DFT results

| crystal | system | functional | remark | result |
|---|---|---|---|---|
| amorphous Si3N4 with 4.3 NH2 and 4.3 NH per nm² | reaction N-H* + SiH3Me → N-SiH2Me* + H2 (SiH3Me = methylsilane), 1.16 nm² cell, gas at 10 Pa | transition-state theory on HSE06-D3(BJ)//r²SCAN+rVV10 | r2SCAN+rVV10 missed its lab check on sticking probabilities; its edge-sharing tetrahedra may be unusually reactive; one patch of a glass that a learned potential made; the slab has a lower form | Arrhenius activation energy referenced to the adsorbed state at 250 °C 1.29 eV; log10 of the forward rate constant from the adsorbed state (s⁻¹) at 250 °C -1.8; lg(k<sub>rev</sub>/s⁻¹), T = 250 °C -8.1; decadic logarithm of the reaction probability per incident molecule at 250 °C -13.7 |
| HN(CH<sub>3</sub>)<sub>2</sub>* on tetragonal MoSi<sub>2</sub>(110) (Mo/Si termination) | - | detailed balance with unit sticking on rev-vdW-DF2 | this method missed its lab check on binding energies | log₁₀ of the desorption rate coefficient in s⁻¹ at 200 °C 3.5; log₁₀ of the desorption rate coefficient in s⁻¹ at 300 °C 5.8; log₁₀ of the desorption rate coefficient in s⁻¹ at 400 °C 7.4 |
| CH<sub>3</sub>CHCHC_ads on nickel (111) | - | r²SCAN+rVV10//rev-vdW-DF2 | the same calculation in rev-vdW-DF2 missed its lab check | E<sub>f</sub> (vs. CH<sub>4</sub>(g), H<sub>2</sub>(g)) 4.15 eV |
| GaP | Ga vacancy defect, charge -2, spin 1/2, about C3v symmetry, nucleus: P with 3 Ga at 2.32 to 2.34 Å, 3.64 Å from the atom with the most spin, mean of 3 alike | r²SCAN on HSE06 geometries | - | spin density integrated over the atom's Voronoi cell 0.037 electrons |